Calculated properties

| crystal | space group | system | method | intrinsic (phonon-limited) resistivity ρe-ph at T = 300 K (r²SCAN plus SOC correction, if any) [micro-ohm cm] | electron MFP at 300 K (r²SCAN, incl. SOC correction if any) [nm] |
|---|---|---|---|---|---|
| monoclinic Zr3ON | C2/m, no. 12 | spin-orbit: if heavy | phonons alone in r2SCAN, at 300 K | 63.90 | 3.1 |